## α-cristobalite SiO2(101) with a single-silanol density of 4.9 nm⁻², band of the torsion of OH bonded to Si (mixed with the torsion of OH bonded to B; one mode per cell) at the reacting site before the step B-O-H* + HfCl4 → B-O-HfCl3* + HCl (earlier: BCl3 binds at O-H and loses Cl as HCl, then H2O replaces the grafted group's Cl with OH, releasing HCl (twice)), slab model with a cell area of 1.6 nm²
DFT (PBEsol) results
remark: not checked against measurements
out-of-plane IR intensity per cell: 0.0 km/mol